compound & symmetry & system & functional & remark & EA [eV] & experiment \\
\hline
Sc2BiSbTe6 & Cm, No. 8 & freestanding sheet, 1 layer & TASK & doubtful & 4.02 & - \\
ordered Cd0.5Hg0.5S(100) surface & P-4m2, No. 115 & 10.4 Å film & DFT-LDA & - & 4.94 & - \\
ordered Cd0.5Hg0.5S0.25Te0.75(11-20) surface & R3m, No. 160 & 11.2 Å film & GGA-PBEsol & - & 4.53 & - \\
Cu2HfSSe2(001) surface & C2/m, No. 12 & 13.3 Å film & r²SCAN & - & 3.84 & - \\
HfSn2S3Se3 & R3, No. 146 & freestanding sheet, 1 layer & DFT-LDA & doubtful & 5.88 & - \\
TlCdAsBr6(11-20) surface & P312, No. 149 & 3.5 Å film & HISS+SOC & - & 4.17 & - \\
Al2O3(010) surface & P21/c, No. 14 & 12.0 Å film & HSE & - & 3.39 & Al2O3 (phase not stated): electron affinity 1 eV \\
ZnBi2F8 & C2/m & (010) surface, 7.3 Å film & WC & - & 3.16 & - \\
YMoN3(010) surface & P21/m, No. 11 & 7.3 Å film & HSE & - & 2.53 & - \\
K5HBr4 & I4/mmm & (110) surface, 13.0 Å film & r²SCAN & - & 0.91 & - \\
ordered CdSn0.5Ge0.5As2(100) surface & I-42m, No. 121 & 14.7 Å film & r²SCAN & - & 4.90 & - \\
GeP & P-3m1, No. 164 & freestanding sheet, 3 layers & r²SCAN+D3(BJ) & - & 4.56 & - \\
KBiSTe & R3m & (11-20) surface, 6.4 Å film & DFT-LDA & - & 3.44 & - \\
Ge2O3 & - & freestanding sheet & DFT-LDA & - & 2.29 & - \\
SbSeCl & - & freestanding sheet & HSE & - & 4.53 & - \\
CoOsF6 & R-3 & (11-20) surface, 7.8 Å film & HSE & - & 5.97 & - \\